DFT results

Formula	Space group	Case	Method	Remark	Result
Ta7Co	Pm-3	-	PBEsol	without LO-TO splitting	highest optical phonon frequency at Γ 244 1/cm
Hf4Se5Te5Ti	P3m1	+1.5% uniaxial strain along [1-100]	rev-vdW-DF2	-	volume per atom 27 Å³/atom
AlBaFO4Sr2	I4/mcm	-1.6% biaxial strain in the (110) plane	SevenNet-l3i5 (machine-learned potential)	-	volume per atom 15 Å³/atom
AsBiTe3	R3m	-	LDA	-	computed electronic band gap 0.3 eV
Mg4SnTe5	Imm2	-	r²SCAN	-	volume per atom 36 Å³/atom
Nb5MnIr4	P4/mmm	-	HSE06	-	volume per atom 15 Å³/atom
Mo4Ti3	I4/mmm	-	EAM (force field)	-	frequency of the lowest Γ-point optical mode (negative values denote imaginary frequencies) 94.07 1/cm
AgAlLiScSe4	Aem2	-	PBEsol	doubtful	direction-averaged hole mass m_h (harmonic mean) 0.746 m₀
Pb2Si2CGe3	Cmm2	-	PBEsol	-	electronic density of states near the Fermi level (within about 0.2 eV) 0.344 states/eV per atom
CCo6Hf2	Fm-3m	spins ferromagnetic	LDA	-	total magnetic moment per atom 0.2 μ_B/atom
BaIn5Ir2	Immm	-	MACE-MPA-0 (machine-learned potential)	-	bulk modulus 57 GPa
CaOF	C2/m	+1.2% biaxial strain in the (001) plane	B3LYP	-	computed electronic band gap 6.1 eV
GeLi8	I4/mmm	-	PBEsol	-	volume per atom 17 Å³/atom
Ge2Pb3Sn	I-4m2	-2.25% biaxial strain in the (001) plane	PBEsol	-	volume per atom 33 Å³/atom
In3AlSb2As2	P3m1	-	PBE0	-	computed electronic band gap 0.8 eV
Cu6Ni	R-3	-	PBEsol	-	formation energy 0.0 eV atom⁻¹